Simulation summary

H3B7O9 (space group R3) was studied in PBE, where its theoretical direct gap E_g^dir equals 5.77 eV.
Within r2SCAN+U, trigonal F₁₂Mn₃Na₂ (space group P312, trigonal) is found to have a theoretical direct gap E_g^dir of 1.66 eV.
layered perovskite F₄K₂Zn was studied in PBE0, where its theoretical direct gap E_g^dir equals 8.75 eV, its mass per unit volume equals 3.33 g/cm3 and its E_hull (compound itself excluded from the hull) equals -5 meV per atom.
Within HSE06, monoclinic AsCs₂K (space group P2₁/m, monoclinic) is found to have a theoretical direct gap E_g^dir of 1.67 eV.
rhombohedral O₄TlVZn (space group R3, rhombohedral) was studied in HSE06, where its theoretical direct gap E_g^dir equals 4.61 eV.
Within HSE06, monoclinic K₄PdSn₄ (space group C2/c, monoclinic) is found to have a theoretical direct gap E_g^dir of 0.98 eV.
Within PBE, hexagonal HNaO (space group P6₃/m, hexagonal) is found to have a theoretical direct gap E_g^dir of 2.95 eV.
Within r2SCANh, monoclinic BLi₃N₂ is found to have a theoretical direct gap E_g^dir of 4.85 eV, a mass per unit volume of 1.79 g/cm3 and an E_hull (compound itself excluded from the hull) of -201 meV per atom. As measured, it has a density of 1.74 g/cm³ (β, monoclinic, experimental density).
Within r2SCANh, rhombohedral Al₅Cd₄Ga₃S₁₆ (space group R3̄m, rhombohedral) is found to have a theoretical direct gap E_g^dir of 2.97 eV, a mass per unit volume of 3.94 g/cm3 and an E_hull (compound itself excluded from the hull) of 64 meV per atom.
trigonal Ba₂H₃I (space group P3̄m1, trigonal) was studied in HSE06, where its theoretical direct gap E_g^dir equals 3.55 eV, its mass per unit volume equals 4.72 g/cm3 and its E_hull (compound itself excluded from the hull) equals -12 meV per atom.
tetragonal Bi₂BrO₄Tm (space group P4/mmm, tetragonal) was studied in HSE06 (remark: 4f levels left out), where its theoretical direct gap E_g^dir equals 2.82 eV.
hexagonal CrNaO₆Pt₂ (space group P6₃/mcm, hexagonal) was studied in r2SCAN+U, where its theoretical direct gap E_g^dir equals 2.36 eV.
Within HSE06, hexagonal AlCNaO₄ (space group P6̄, hexagonal) is found to have a theoretical direct gap E_g^dir of 6.68 eV, a mass per unit volume of 2.88 g/cm3 and an E_hull (compound itself excluded from the hull) of 115 meV per atom.
trigonal F₉MnScZr (space group P3m1, trigonal) was studied in r2SCAN, where its theoretical direct gap E_g^dir equals 3.29 eV.
rhombohedral B₂CrFeO₆ (space group R3̄, rhombohedral) was studied in r2SCAN+U, where its theoretical direct gap E_g^dir equals 2.04 eV.
Within HSE06, orthorhombic AgNa₃S₂ (space group Ibam, orthorhombic) is found to have a theoretical direct gap E_g^dir of 3.58 eV.
tetragonal AgO₃V (space group I4̄, tetragonal) was studied in PBE, where its theoretical direct gap E_g^dir equals 2.16 eV.
Within HSE06, hexagonal AgAsSr (space group P6₃/mmc, hexagonal) is found to have a theoretical direct gap E_g^dir of 0.34 eV and a mass per unit volume of 5.98 g/cm3.
Within HSE06, rhombohedral LuO₆Pb₂Sb (space group R3, rhombohedral) is found to have a theoretical direct gap E_g^dir of 4.10 eV.
trigonal FLuO (space group P3̄m1, trigonal) (spin-unpolarized) was studied in HSE06+D3, where its theoretical direct gap E_g^dir equals 6.67 eV and its mass per unit volume equals 9.29 g/cm3.
Within r2SCAN+U, monoclinic F₅Mn₂ (space group C2/m, monoclinic) is found to have a theoretical direct gap E_g^dir of 1.11 eV.
CsRbK4P2 (space group R-3m) was studied in HSE06, where its theoretical direct gap E_g^dir equals 1.95 eV.
AcThO2N (space group P3m1) was studied in r2SCAN, where its theoretical direct gap E_g^dir equals 2.84 eV.
Within HSE06, NaBaBi (space group F-43m) is found to have a theoretical direct gap E_g^dir of 1.59 eV.